DFT results

r2SCAN+rVV10 run on Bi1 La3 in Pm-3m finished: electrons per atom (filled shells, La 5d) = 2.3, band centre from the Fermi level (filled shells, La 5d) = -1.28 eV, electrons per atom (filled shells, La 4f) = 0.1, band centre from the Fermi level (filled shells, La 4f) = -0.97 eV, electrons per atom (filled shells, Bi 6s) = 1.6, band centre from the Fermi level (filled shells, Bi 6s) = -11.03 eV
r2SCAN+U run on BaSrNbWO6 in F-43m finished: electrons per atom (filled shells, Ba 5p) = 5.9, band centre from the valence band top (filled shells, Ba 5p) = -13.07 eV, electrons per atom (filled shells, Nb 4d) = 2.7, band centre from the valence band top (filled shells, Nb 4d) = -6.02 eV, electrons per atom (filled shells, W 5d) = 3.9, band centre from the valence band top (filled shells, W 5d) = -3.76 eV
r2SCAN run on Al3 Rh4 Ti1 in P4/mmm finished: electrons per atom (filled shells, Ti 3d) = 2.7, band centre from the Fermi level (filled shells, Ti 3d) = -3.38 eV, electrons per atom (filled shells, Rh 4d) = 8.4, band centre from the Fermi level (filled shells, Rh 4d) = -3.69 eV, electrons per atom (filled shells, Al 3p) = 2.1, band centre from the Fermi level (filled shells, Al 3p) = -4.61 eV
r2SCAN run on C3 In3 Sc2 Ti4 in C2/c finished: electrons per atom (filled shells, Sc 3d) = 1.8, band centre from the Fermi level (filled shells, Sc 3d) = -2.15 eV, electrons per atom (filled shells, Ti 3d) = 2.8, band centre from the Fermi level (filled shells, Ti 3d) = -2.12 eV, electrons per atom (filled shells, In 5s) = 1.2, band centre from the Fermi level (filled shells, In 5s) = -5.51 eV